DFT results

- Co₈AlSi₄ in R3̄m: r2SCAN volumetric mass density 7.33 g/cm3, formation energy with respect to competing phases 32 meV atom⁻¹, E_coh 4.97 eV per atom, DOS at EF 0.53 per eV per atom
- Ni₂ZnB₂ in Cmmm: r2SCAN shear modulus 93 GPa, Young's modulus E 241 GPa
- ZrTi2C in P63/mmc: r2SCAN average volume per atom 15.6 Å³ per atom
- CdSnMo₂O₆ in R3: r2SCAN+U largest local moment 1.80 μB, magnetization 0.00 T, magnetic energy difference ΔE = E_other − EFM (lowest-energy other order) -5 meV per magnetic atom
- BaTi(BO₃)₂ in P3̄1c: r2SCAN+rVV10 E_form -3.09 eV per atom
- In2RuMoSe6 in P1: r2SCAN+rVV10 volumetric mass density 6.14 g/cm3, formation energy with respect to competing phases 67 meV atom⁻¹
- Pr₂Cd₃Sb₄ in Pnma: r2SCAN+rVV10 (remark: 4f levels left out) calculated bandgap 0.00 eV
- Cu₃Zn₂O₅ in P222: r2SCAN average volume per atom 11.2 Å³ per atom
- CdSnGeSb₂ in Imma: r2SCAN+rVV10 net magnetization 0.00 μB per atom
- Ti₂CrGa₅ in P4/mmm: PBEsol average volume per atom 14.3 Å³ per atom
- Li₂₃Mg₆V₃N₁₆ in I4̄3m, double counting: fixed, bands: pbesol, kelvin: 600: PBEsol+DMFT at 600 K with a fixed double counting magnetic-ion character at the poorer band edge in DMFT, set to 0 if gapless or if a wide band determines the gap 0.00 %
- FeMoF6 in P2/c: HSE06 average volume per atom 18.9 Å³ per atom
- SrY₂NiO₅ in Pnma: r2SCAN+U average volume per atom 13.2 Å³ per atom
- FeSc₂TaS₆ in P3̄1m: HSE06+D3 largest local moment 3.33 μB, magnetization 0.00 T, magnetic energy difference ΔE = E_other − EFM (lowest-energy other order) -13 meV per magnetic atom
- ZrCu3 in Cmcm, no spin: r2SCAN E_form -0.10 eV per atom
- Ba₂MoS₄ in Pnma: r2SCAN largest local moment 1.03 μB, magnetization 0.00 T, magnetic energy difference ΔE = E_other − EFM (lowest-energy other order) -12 meV per magnetic atom
- GdSI in Pmmn: r2SCAN+rVV10 bulk modulus B 21 GPa
- Cr₃TiTe₆ in P3̄1m: r2SCAN with spin-orbit coupling, self-consistent magnetic anisotropy energy density K calculated self-consistently with r²SCAN -3.78 MJ/m³, MAE per magnetic atom (r2SCAN, self-consistent) -1.508 meV
- Fe₃GaAl₂ in C2/m: r2SCAN calculated bandgap 0.00 eV
- Mn₃NiC in Pm3̄m: r2SCAN largest local moment 2.93 μB, magnetization 0.00 T, Fermi-level spin polarization magnitude 0.00 %, magnetic energy difference ΔE = E_other − EFM (lowest-energy other order) -28 meV per magnetic atom
- CoF₂ in Pbcn: r2SCAN+rVV10 volumetric mass density 4.76 g/cm3, formation energy with respect to competing phases 13 meV atom⁻¹, E_coh 4.48 eV per atom; vs experiment: CoF2 (P42/mnm): density = 4.43 g/cm³, cohesive energy = 4.37 eV per atom (heats of formation)
- PbBiTe₃ in R3̄, (112̄6)-oriented surface: r2SCAN+rVV10 work function φ 4.65 eV
- CoNi₃Si₂ in P2₁/m, double counting: fixed, bands: r2scan, kelvin: 600: r2SCAN+DMFT at 600 K with a fixed double counting, paramagnetic gap in the paramagnetic DMFT spectral function 0.0 eV, mass enhancement m*/m from DFT+DMFT 1.28, Sommerfeld constant per formula unit calculated within DMFT 5.3 mJ/(mol K²), largest long-lived local moment along one axis in paramagnetic DMFT 0.10 μB, largest instantaneous local magnetic moment along one axis from DMFT 1.32 μB
- Sr₂MgAlN₃ in P1̄: r2SCAN average volume per atom 15.5 Å³ per atom
- rutile-type SiO₂: G0W0@r2SCAN offset of the lowest direct bandgap above the fundamental bandgap in one-shot GW before excitonic corrections 0.00 eV
- SrFeAsO in P2₁/m: r2SCAN average volume per atom 18.0 Å³ per atom
- CuSnP in P3m1: r2SCAN+rVV10 volumetric mass density 5.69 g/cm3, E_coh 3.61 eV per atom, DOS at EF 0.117 per eV per atom
- ScRuMoO₆ in Cmm2, no spin: r2SCAN volumetric mass density 5.57 g/cm3, E_coh 5.90 eV per atom, DOS at EF 0.262 per eV per atom
- MnIr₃ in I4/mmm: r2SCAN average volume per atom 13.9 Å³ per atom
- Ba2Fe3PdAs4 in Ibam: r2SCAN volumetric mass density 6.50 g/cm3, formation energy with respect to competing phases 0 meV atom⁻¹, E_coh 4.09 eV per atom, DOS at EF 0.39 per eV per atom
- AlV₂O₄ in Imma: r2SCAN+U shear modulus 117 GPa, Young's modulus E 285 GPa
- FeIn2SiSe6 in C2: r2SCAN+rVV10 average volume per atom 26.4 Å³ per atom